Simulation summary

We ran DFT-PBEsol on the titanium hafnium molybdenum carbide Ti2HfMoC4 in C2/m, No. 12 (under biaxial strain of +1.5% in the (001) plane) and found that its average DOS within approximately ±0.2 eV of the Fermi level is 0.333 states/eV per atom, its strain energy Es is 8.959 meV atom⁻¹ and its half-trace of the in-plane stress tensor (compression negative) is 8.891 GPa.
When a 2D slab of AlB3N2P2 is calculated with DFT-HSE06 (remark: doubtful), the electron affinity is 3.27 eV.
When Li2CrCl4 in C2/m is calculated with OFR2, the magnetic moment per atom is 0.00 μ_B/atom.
When CdFe2O4 in Imma is calculated with DFT-HSE06, the transverse wave speed cT in a polycrystalline solid is 3.357 km/s and the Debye temperature from elastic wave velocities is 494.7 K.
We ran OFR2 on BaSrCaFeO6 in F-43m, No. 216 and found that its heat of formation is -2.27 eV/atom.
When the chromium tungsten germanide Cr3W3Ge2 in R32, No. 155 is calculated with DFT (LDA) (remark: doubtful: it includes the strain energy of another functional's geometry), the heat of formation is -0.02 eV/atom.
When the scandium titanium tantalum oxide ScTiTa2O8 in P2, No. 3 is calculated with mBEEF (remark: doubtful: it includes the strain energy of another functional's geometry), the heat of formation is -3.25 eV/atom.
When monoclinic benzene (C6H6) (under biaxial strain of +1.5% in the (001) plane) is calculated with rVV10, the strain energy Es is 0.155 meV atom⁻¹ and the half-trace of the in-plane stress tensor (compression negative) is 0.191 GPa.
We ran DFT-PBEsol on Cd2MgSbBi in Cmc2_1, No. 36 and found that its average DOS within approximately ±0.2 eV of the Fermi level is 0.447 states/eV per atom, its polycrystalline shear modulus in the Voigt-Reuss-Hill approximation is 6.73 GPa, its VRH Young's modulus is 19.25 GPa, its Hill-averaged Poisson ratio is 0.430, its longitudinal acoustic velocity (polycrystalline average) is 2.660 km/s and its transverse wave speed cT in a polycrystalline solid is 0.932 km/s.
When the tin selenide SnSe2 in P2_1/c, No. 14 is calculated with HSE06+D3, the ρ is 4.652 g cm⁻³, the avg. NN distance rNN is 2.537 angstrom, the a-axis length is 6.714 angstrom, the cell length b is 8.956 angstrom, the unit cell dimension c is 6.719 angstrom and the angle β between the conventional lattice vectors a and c is 102.1 degrees. Experimentally, SnSe2 (trigonal, P-3m1) has a density of 6.01 g/cm³.
When intermetallic TiNbRh6Pb4 in Cmmm, No. 65 is calculated with DFT-r2SCAN, the cell volume per atom is 17.6 Å³/atom.
We ran HSE06+D3(BJ) on GeGaSbSe in P3m1, No. 156 and found that its calculated smallest direct gap is 0.474 eV.